First-principles data

| crystal | space group | functional | heat of formation [eV atom⁻¹] | lab value |
|---|---|---|---|---|
| EuH2P2O7 | C2/c, monoclinic | r2SCAN | -2.29 | - |
| PdCrTeO6 | P4_2nm, tetragonal | r2SCAN | -1.25 | - |
| Mn5Sb4 | P-6m2 | r2SCAN | -0.11 | - |
| LaZn2AlGe | P4/nmm | r2SCAN | -0.55 | - |
| BaYb2O4 | Pnma, orthorhombic | r2SCAN | -3.29 | - |
| Be(NO3)2·4H2O | I-42d, tetragonal | r2SCAN+rVV10 | -1.02 | Be(NO3)2(H2O)4 (phase not stated): formation enthalpy = -1936 kJ/mol |
| Li5ScCl8 | Cmmm | r2SCAN | -2.17 | - |
| CaAgGa | Imm2 | r2SCAN | -0.46 | - |
| V2Te3 | C2/m, monoclinic | r2SCAN+rVV10 | -0.54 | - |
| KNaCuBr4 | P-1, triclinic | r2SCAN+rVV10 | -1.21 | - |
| Mn4Cr3Se8 | R-3m, rhombohedral | r2SCAN | -0.82 | - |
| Nb4Ru5In | P4/mmm | r2SCAN | -0.27 | - |
| HfNb3(PO4)6 | R3, rhombohedral | r2SCAN | -2.71 | - |
| SrLaZn2 | P4/mmm, tetragonal | r2SCAN | -0.26 | - |
| HfTi2Ni2Pd2As4 | Pm, monoclinic | r2SCAN | -0.75 | - |
| Ba2Ca3Pd4 | P2_1/c, monoclinic | r2SCAN | -0.61 | - |
| La2AuSn8 | P4/mmm, tetragonal | r2SCAN | -0.34 | - |
| MnPd2Cu2Au | Pmc2_1, orthorhombic | r2SCAN | -0.23 | - |
| NiIBr4 | C2/c | r2SCAN+U+rVV10 | -0.24 | - |
| Tm4RhIn | F-43m, cubic | r2SCAN | -0.67 | - |
| LaMg5Pd2 | Immm, orthorhombic | r2SCAN | -0.46 | - |
| NiFeTe3 | P-6c2 | r2SCAN | -0.07 | - |
| YFeB2 | Pnma, orthorhombic | r2SCAN | -0.42 | - |
| Ti2MnAg | P4/mmm | r2SCAN | -0.06 | - |
| CaPdGa | Pbcm | r2SCAN | -0.75 | - |
| Ba2SrSb2 | P-3m1, trigonal | r2SCAN+rVV10 | -1.23 | - |
| ZnAl2Te2Se2 | P1, triclinic | r2SCAN+rVV10 | -0.75 | - |
| BaSc2Pd9 | R-3m | r2SCAN | -0.56 | - |
| LaMn2Al2C | P4/mmm, tetragonal | r2SCAN | -0.26 | - |
| AgSb5 | Cmmm | r2SCAN+rVV10 | 0.10 | - |
| Pd12Zn3As | P4/mmm | r2SCAN | -0.29 | - |
| C8H10Cu2I3NO2 | P-1, triclinic | r2SCAN+rVV10 | -0.24 | - |